Computed values

## Nb4Ti2ZrHfGe4 [Amm2], +2% [100] uniaxial strain
DFT (PBEsol) results
density of states within about 0.4 eV of the Fermi energy: 0.567 states/eV per atom
E(ε) − E(0): 5.628 meV per atom
uniaxial stress σ (positive in tension): 5.323 GPa

## PdPt2LaCa2Ge3 [Amm2]
r2SCAN meta-GGA results
formation energy per atom: -0.88 eV/atom

## Sc4PdCu2Ga [R-3m], +0.5% biaxial strain in the (11-20) plane
PET-OMAD-S (machine-learned potential) results
E(ε) − E(0): 0.432 meV per atom
mean in-plane stress (negative in compression): 0.816 GPa

## B8 MgTe, +0.5% [1-100] uniaxial strain
SCAN0 results
calculated direct band gap: 3.827 eV
E(ε) − E(0): 0.113 meV per atom
uniaxial stress σ (positive in tension): 0.334 GPa
measured: unstrained MgTe (zincblende, F-43m): band gap 3.4 eV (direct, low temperature)